Simulation summary

At the RPBE on rescaled r²SCAN geometries level, the Mg-P complex formed by replacing two Cu atoms with one Mg and one P in Cu [Fm-3m, No. 225] (108-site supercell, 2.67 Å apart, on lattice sites 2.53 Å apart, sharing 4 host neighbours) (remark: the same calculation in r2SCAN missed its lab check on indium's pairs in Cu and Ag) shows a binding energy (positive if they attract) of 0.064 eV. According to PBEsol on rescaled r²SCAN geometries, the Ru_Mo-C_i pair in Mo [Im-3m, No. 229] (108-site supercell, 2.11 Å apart, sharing 4 host neighbours, C beside 5 Mo) (remark: not checked against measurements; may not be converged with the k-mesh) has a binding energy (positive if they attract) of -0.031 eV.